Computed values

| compound | symmetry | case | theory | remark | result |
|---|---|---|---|---|---|
| ZnBa3N2O | P4/mmm | P_N, sublattice concentration 1/8 | r²SCAN | - | energy of substitution -0.42 eV |
| BiCa2F | P4/nmm | (001) face, film 8.8 angstroms in thickness | HSE | - | average nearest-neighbor distance 2.591 Å; distance between the top and bottom atomic planes of the slab 6.029 Å; min. internuclear distance 2.289 Å |
| Ni3Pt2 | I4/mmm | Cu_Pt, sublattice concentration 1/10 | r2SCAN+rVV10 | - | average DOS within approximately ±0.4 eV of the Fermi level 1.076 states/eV per atom; spin polarization near EF -60.72 %; net magnetic moment of the simulation cell (spin only) 14.05 μ_B; max. atomic spin moment ms 0.854 μ_B |
| titanite-type CaGe2O5 | C2/c | - | DFT-LDA | - | calculated width of the largest electronic gap close to EF 2.669 eV; calculated gap between the highest occupied and lowest unoccupied levels 2.669 eV |
| In3AgAs2Te2 | P-4m2 | Tl_In (next to 2 As and 2 Te), sublattice concentration 1/12 | r²SCAN | - | calculated gap between the highest occupied and lowest unoccupied levels 0.000 eV |
| Mg2CaN2 | P-3m1 | Bi_N, sublattice concentration 1/12 | r²SCAN | - | unit-cell edge length a 3.625 Å; c lattice constant 6.297 Å; average distance from the dopant site to its 4 nearest neighbors 2.716 Å; relative change in mean atomic volume 9.604 % |
| MnPd7 | Fm-3m | neutral Pd vacancy (next to 12 Pd), 32-atom cell | HSE | not the ground state; doubtful | net magnetic moment of the simulation cell (spin only) 28.17 μ_B |
| ZnInPS | R3m | (11-20) surface, 8.0 Å film | r2SCAN+D3(BJ) | - | surface energy per unit area 0.69 J m-2 |